- orthorhombic germanium monoselenide in Cmcm, orbitals: Ge Se: r²SCAN+D4 depth of the highest occupied state below the vacuum level in an isolated layer 4.78 eV, vacuum-level shift from one side of a freestanding layer to the other 0.00 eV, calculated band gap increase from bulk to freestanding monolayer 0.00 eV, areal magnetization of an isolated monolayer 0 μB per nm², exfoliation energy 15.3 meV/Å²